## an isolated pair of neutral Be and Kr atoms, lowest electronic state found, head-on collision, by centre-of-mass energy
scalar-relativistic CCSD(T) results
remark: not checked against measurements
classical turning point at 1 eV: 2.254 Å
classical turning point at 3 eV: 1.758 Å
classical turning point at 10 eV: 1.376 Å
classical turning point at 30 eV: 1.086 Å
classical turning point at 100 eV: 0.773 Å
classical turning point at 300 eV: 0.532 Å

## oxygen–zinc neutral-atom pair in isolation, lowest state found, impact parameter b = 0, vs. E$_{cm}$
scalar-relativistic MP2 results
remark: not checked against measurements
classical turning point at 1000 eV: 0.3898 Å
classical turning point at 3000 eV: 0.2464 Å

## an isolated pair of neutral Ge and Tc atoms, lowest electronic state found, head-on collision, by centre-of-mass energy
scalar-relativistic r²SCAN results
remark: not checked against measurements
classical turning point at 300 eV: 0.848 Å
classical turning point at 1000 eV: 0.618 Å
classical turning point at 3000 eV: 0.445 Å

## beryllium–osmium neutral-atom pair in isolation, lowest state found, impact parameter b = 0, vs. E$_{cm}$
scalar-relativistic MP2 results
remark: not checked against measurements; lacks spin-orbit coupling, which matters here
classical turning point at 1 eV: 1.511 Å
classical turning point at 3 eV: 1.422 Å
classical turning point at 10 eV: 1.253 Å
classical turning point at 30 eV: 1.029 Å
classical turning point at 100 eV: 0.787 Å

## calcium–selenium neutral-atom pair in isolation, lowest state found, impact parameter b = 0, vs. E$_{cm}$
scalar-relativistic PBE0 results
remark: not checked against measurements
classical turning point at 1000 eV: 0.535 Å
classical turning point at 3000 eV: 0.3665 Å

## isolated system of two neutral bromine atoms, lowest state found, impact parameter b = 0, vs. E$_{cm}$
scalar-relativistic LDA results
remark: not checked against measurements
classical turning point at 1 eV: 1.787 Å
classical turning point at 3 eV: 1.716 Å
classical turning point at 10 eV: 1.570 Å
classical turning point at 30 eV: 1.368 Å
classical turning point at 100 eV: 1.098 Å
classical turning point at 300 eV: 0.842 Å

## gallium–cesium neutral-atom pair in isolation, lowest state found, impact parameter b = 0, vs. E$_{cm}$
scalar-relativistic Hartree-Fock results
remark: not checked against measurements
classical turning point at 1000 eV: 0.660 Å
classical turning point at 3000 eV: 0.4669 Å

## iodine–barium neutral-atom pair in isolation, lowest state found, impact parameter b = 0, vs. E$_{cm}$
scalar-relativistic ωB97M-V results
remark: not checked against measurements
classical turning point at 1000 eV: 0.753 Å
classical turning point at 3000 eV: 0.539 Å

## an isolated pair of neutral Pd and Cs atoms, lowest electronic state found, head-on collision, by centre-of-mass energy
scalar-relativistic CCSD(T) results
remark: not checked against measurements; less sure, as one determinant describes the pair poorly
classical turning point at 1000 eV: 0.727 Å

## carbon–strontium neutral-atom pair in isolation, lowest state found, impact parameter b = 0, vs. E$_{cm}$
scalar-relativistic Hartree-Fock results
remark: not checked against measurements
classical turning point at 1 eV: 1.835 Å
classical turning point at 3 eV: 1.699 Å
classical turning point at 10 eV: 1.358 Å
classical turning point at 30 eV: 1.084 Å
classical turning point at 100 eV: 0.832 Å
classical turning point at 300 eV: 0.604 Å

## niobium–cesium neutral-atom pair in isolation, lowest state found, impact parameter b = 0, vs. E$_{cm}$
scalar-relativistic CCSD(T) results
remark: not checked against measurements
classical turning point at 30 eV: 1.578 Å
classical turning point at 100 eV: 1.269 Å
classical turning point at 300 eV: 0.983 Å
classical turning point at 1000 eV: 0.712 Å
classical turning point at 3000 eV: 0.510 Å

## cesium–mercury neutral-atom pair in isolation, lowest state found, impact parameter b = 0, vs. E$_{cm}$
scalar-relativistic LDA results
remark: not checked against measurements
classical turning point at 1000 eV: 0.783 Å
classical turning point at 3000 eV: 0.576 Å

## silver–lutetium neutral-atom pair in isolation, lowest state found, impact parameter b = 0, vs. E$_{cm}$
scalar-relativistic MP2 results
remark: not checked against measurements
classical turning point at 1 eV: 1.983 Å
classical turning point at 3 eV: 1.874 Å
classical turning point at 10 eV: 1.674 Å
classical turning point at 30 eV: 1.445 Å
classical turning point at 100 eV: 1.177 Å
classical turning point at 300 eV: 0.947 Å

## silicon–nickel neutral-atom pair in isolation, lowest state found, impact parameter b = 0, vs. E$_{cm}$
scalar-relativistic Hartree-Fock results
remark: not checked against measurements
classical turning point at 3000 eV: 0.304 Å

## strontium–yttrium neutral-atom pair in isolation, lowest state found, impact parameter b = 0, vs. E$_{cm}$
scalar-relativistic r²SCAN results
remark: not checked against measurements
classical turning point at 1 eV: 2.434 Å
classical turning point at 3 eV: 2.149 Å
classical turning point at 10 eV: 1.811 Å
classical turning point at 30 eV: 1.513 Å
classical turning point at 100 eV: 1.188 Å
classical turning point at 300 eV: 0.907 Å

## gallium–lead neutral-atom pair in isolation, lowest state found, impact parameter b = 0, vs. E$_{cm}$
scalar-relativistic ωB97M-V results
remark: not checked against measurements; lacks spin-orbit coupling, which matters here
classical turning point at 1 eV: 2.037 Å
classical turning point at 3 eV: 1.905 Å
classical turning point at 10 eV: 1.677 Å
classical turning point at 30 eV: 1.435 Å
classical turning point at 100 eV: 1.164 Å

## germanium–gold neutral-atom pair in isolation, lowest state found, impact parameter b = 0, vs. E$_{cm}$
scalar-relativistic ωB97M-V results
remark: not checked against measurements
classical turning point at 1 eV: 1.838 Å
classical turning point at 3 eV: 1.758 Å
classical turning point at 10 eV: 1.601 Å
classical turning point at 30 eV: 1.401 Å
classical turning point at 100 eV: 1.153 Å
classical turning point at 300 eV: 0.918 Å

## an isolated pair of neutral Ti and Mn atoms, lowest electronic state found, head-on collision, by centre-of-mass energy
scalar-relativistic CCSD(T) results
remark: not checked against measurements; less sure, as one determinant describes the pair poorly
classical turning point at 1 eV: 1.580 Å
classical turning point at 3 eV: 1.423 Å
classical turning point at 10 eV: 1.258 Å

## oxygen–rhenium neutral-atom pair in isolation, lowest state found, impact parameter b = 0, vs. E$_{cm}$
scalar-relativistic MP2 results
remark: not checked against measurements; lacks spin-orbit coupling, which matters here
classical turning point at 1 eV: 1.303 Å
classical turning point at 3 eV: 1.270 Å
classical turning point at 10 eV: 1.188 Å
classical turning point at 30 eV: 1.056 Å
classical turning point at 100 eV: 0.862 Å

## phosphorus–germanium neutral-atom pair in isolation, lowest state found, impact parameter b = 0, vs. E$_{cm}$
scalar-relativistic ωB97M-V results
remark: not checked against measurements
classical turning point at 1000 eV: 0.4916 Å
classical turning point at 3000 eV: 0.3253 Å

## titanium–molybdenum neutral-atom pair in isolation, lowest state found, impact parameter b = 0, vs. E$_{cm}$
scalar-relativistic CCSD(T) results
remark: not checked against measurements
classical turning point at 1 eV: 1.584 Å
classical turning point at 3 eV: 1.516 Å
classical turning point at 10 eV: 1.389 Å
classical turning point at 30 eV: 1.225 Å
classical turning point at 100 eV: 1.004 Å
classical turning point at 300 eV: 0.800 Å

## magnesium–lead neutral-atom pair in isolation, lowest state found, impact parameter b = 0, vs. E$_{cm}$
scalar-relativistic r²SCAN results
remark: not checked against measurements; lacks spin-orbit coupling, which matters here
classical turning point at 1 eV: 2.098 Å
classical turning point at 3 eV: 1.930 Å
classical turning point at 10 eV: 1.651 Å
classical turning point at 30 eV: 1.359 Å
classical turning point at 100 eV: 1.060 Å

## scandium–selenium neutral-atom pair in isolation, lowest state found, impact parameter b = 0, vs. E$_{cm}$
scalar-relativistic r²SCAN results
remark: not checked against measurements
classical turning point at 1000 eV: 0.538 Å
classical turning point at 3000 eV: 0.3725 Å

## an isolated pair of neutral As and Br atoms, lowest electronic state found, head-on collision, by centre-of-mass energy
scalar-relativistic r²SCAN results
remark: not checked against measurements
classical turning point at 1000 eV: 0.609 Å
classical turning point at 3000 eV: 0.4231 Å